First-principles data

Within r2SCAN+rVV10, a freestanding polar orthorhombic (Pmn2_1) HfO₂ (101) slab with 6 cation layers (indexed on a 3.4 × 5.1 × 3.8 Å cell, with 1 × (OH⁻ added on the positive face and H⁺ added on the negative face) per 26 Å² cell, faces named by its polarization as cut) (remark: not checked against measurements) is found to have a parent-crystal ΔE vs. bulk monoclinic (P21/c) of 109.9 meV per cation.
Within HSE06 on r2SCAN+rVV10 geometries, a vacuum-separated ZrO₂ (100) slab containing 3 cation planes and constructed from the antipolar orthorhombic structure (space group Pbca) (orientation given in the axes of a 10.1 × 5.3 × 5.1 Å cell, both faces clean) (remark: not checked against measurements) is found to have a parent-crystal ΔE vs. bulk monoclinic (P21/c) of 55.1 meV per cation.